A neutral C atom on As's site in clean cation-polar (A) GaAs(111)-2×2 surface (surface cell area 1.66 nm²) was studied in r²SCAN+rVV10 (remark: a carrier lies partly on the slab's underside), where its mean length of the C atom's bonds to the host (in the second atomic layer (a fourfold site)) equals 2.02 Å, its mean length of the C atom's bonds to the host (in the second atomic layer (a threefold site)) equals 1.95 Å, its mean length of the C atom's bonds to the host (in the fourth atomic layer) equals 2.03 Å and its mean C-host bond distance (C in the 6th atomic layer) equals 2.03 angstrom.
The reaction C (adatom) + Ge (top layer) → C (top layer) + Ge (adatom) (incorporation of an adatom) on bare Ge(001)-2×1 surface (surface cell area 2.56 nm²) was studied in r²SCAN+rVV10 (remark: includes a rearrangement of the surface), where its mean carbon–host bond length with carbon in the outermost layer equals 2.05 angstrom.
A neutral C atom on Si's site in H-covered Si(111) (1.15 nm² cell) was studied in r²SCAN+rVV10, where its average bond length between C in the outermost atomic layer and its host neighbors equals 2.00 angstrom, its average C–host bond length for C in the second atomic layer equals 1.98 angstrom, its mean distance from C in the third atomic layer to its bonded host neighbours equals 2.00 angstrom, its mean length of the C atom's bonds to the host (in the fourth atomic layer) equals 2.02 Å and its mean length of the C atom's bonds to the host (in the eighth atomic layer) equals 2.02 Å.
Within r²SCAN+rVV10, a neutral C atom on As's site in clean (110) surface of AlAs (surface cell area 1.36 nm²) is found to have an average bond length between C in the outermost atomic layer and its host neighbors of 1.97 angstrom, an average C–host bond length for C in the second atomic layer of 1.99 angstrom, a mean distance from C in the third atomic layer to its bonded host neighbours of 2.00 angstrom, a mean length of the C atom's bonds to the host (in the fourth atomic layer) of 2.01 Å and a mean C-host bond distance (C in the 6th atomic layer) of 2.01 angstrom.
A neutral C atom on N's site in H-covered GaN(0001)-(2×2) surface with N adatoms (surface cell area 1.05 nm²) was studied in r²SCAN+rVV10 (remark: includes a rearrangement of the surface; the polar slab has an unscreened field), where its mean length of the C atom's bonds to the host (in an adatom's place) equals 2.03 Å.
A neutral C atom on N's site in clean (10-10) surface of InN (surface cell area 1.61 nm²) was studied in r²SCAN+rVV10, where its average bond length between C in the outermost atomic layer and its host neighbors equals 2.14 angstrom, its average C–host bond length for C in the second atomic layer equals 2.16 angstrom, its mean distance from C in the third atomic layer to its bonded host neighbours equals 2.20 angstrom, its mean length of the C atom's bonds to the host (in the fourth atomic layer) equals 2.17 Å and its mean C-host bond distance (C in the 6th atomic layer) equals 2.18 angstrom.